Computed values

crystal	space group	system	method	remark	calculated smallest direct gap [eV]	measured
ordered Mg<sub>0.5</sub>Zn<sub>0.5</sub>S	I-42d, tetragonal	(110) facet, 3.9 Å film	GGA-PBEsol	-	3.061	-
Ga2SSeTe	Cm	-	HISS	-	1.982	-
ZrSnTe4	Cmc21	sheet, 1 layer	r²SCAN+D3(BJ)	-	1.032	-
ordered Mg<sub>0.5</sub>Cd<sub>0.5</sub>S<sub>0.25</sub>Te<sub>0.75</sub>	Cm, monoclinic	(010) facet, 11.1 Å film	GGA-PBEsol	-	1.819	-
O<sub>4</sub>TiW	P2<sub>1</sub>2<sub>1</sub>2, orthorhombic	(100) facet, 4.6 Å film	HISS	-	2.081	-
ordered Ga<sub>0.2</sub>Al<sub>0.8</sub>P<sub>0.2</sub>As<sub>0.8</sub>	Imm2, orthorhombic	(010) facet, 10.0 Å film	GGA-PBEsol	-	1.381	-
ordered Hf<sub>0.4</sub>Zr<sub>0.6</sub>Se<sub>1.4</sub>Te<sub>0.6</sub>	Cm, monoclinic	-	HSE06+D3(BJ)	-	0.353	-
PtSe<sub>4</sub>Te	C2/m, monoclinic	2D sheet, 3 layers	HSE06+D3(BJ)	doubtful	0.382	-
HfSnS3Se	Imm2	(110) surface, 10.4 Å film	r²SCAN	-	1.181	-
Ca<sub>3</sub>N<sub>2</sub> (calcium nitride)	C2/m, monoclinic	-	HSE	-	2.437	Ca3N2 (α, anti-bixbyite, Ia-3): band gap 1.55 eV
AlInO<sub>3</sub>	Pnma, orthorhombic	(100) facet, 5.2 Å film	GGA-PBEsol	-	1.572	-
BiO<sub>5</sub>RbSr<sub>2</sub>	Immm, orthorhombic	-	r²SCAN+D3(BJ)	-	1.948	-
Cd5SSeTe3	Cm	(010) surface, 6.7 Å film	GGA-PBEsol	-	1.542	-
LaBiO4	-	(001) film, about 10 Å thick (on the ordered crystal's own axes), with Se for the outermost O	HISS	-	1.328	-
ClCsO<sub>3</sub>	R3m, rhombohedral	(11-20) facet, 6.3 Å film	AM05	-	5.226	-
La<sub>2</sub>O<sub>5</sub>Sn	Pbam, orthorhombic	(010) facet, 9.7 Å film	r²SCAN	-	2.941	-
AsIn<sub>5</sub>NP<sub>3</sub>	Cm, monoclinic	(010) facet, 8.1 Å film	HISS	-	2.002	-
PbAl2TiO6	C2/c	(001) surface, 5.5 Å film	HSEsol+SOC	-	4.499	-
F<sub>6</sub>SnSr	Fm-3m, cubic	(001) facet, 8.7 Å film	HISS+SOC	-	8.861	-
BeMgSe<sub>2</sub>	P3m1, trigonal	-	GGA-PBEsol	-	2.554	-
AsBiS<sub>3</sub>	Pnma, orthorhombic	(001) facet, 19.5 Å film	HISS	-	1.843	-
ordered CdSn<sub>0.5</sub>Ge<sub>0.5</sub>As<sub>2</sub>	I-4, tetragonal	(100) facet, 9.0 Å film	HSE	-	1.034	-
InNSr	P4/nmm, tetragonal	(100) facet, 7.7 Å film	HSE	doubtful: the gap is so narrow that the bands may be crossed or inverted	0.854	-
Na<sub>4</sub>O<sub>5</sub>U	I4/m, tetragonal	(001) facet, 4.6 Å film	HSE	-	4.081	-
Zr<sub>3</sub>N<sub>4</sub> (zirconium(IV) nitride)	R-3m, rhombohedral	-	HSE	-	2.125	Zr3N4 (cubic (c-Zr3N4), I-43d): band gap 1.6 eV
CdHgSe<sub>3</sub>Zn	Cm, monoclinic	(010) facet, 10.5 Å film	LDA	-	1.058	-
LiRhS<sub>2</sub>	P-3m1, trigonal	-	HSE	-	2.154	-
KCaBr<sub>3</sub> (potassium calcium bromide)	R-3, rhombohedral	(11-20) facet, 7.6 Å film	HSE12	-	5.840	-
CdPb<sub>4</sub>Te<sub>5</sub>	C2/m, monoclinic	(100) facet, 11.6 Å film	HISS	-	1.123	-
KZnP	-	(11-20) film, about 8 Å thick, with Cs for the outermost K	N12-SX	-	1.950	-
Be<sub>2</sub>P<sub>2</sub>Sr	I4/mmm, tetragonal	(100) facet, 9.1 Å film	HSE	-	0.729	-
Rb2CdFCl3	Immm	(010) surface, 12.9 Å film	HSE12s	-	5.058	-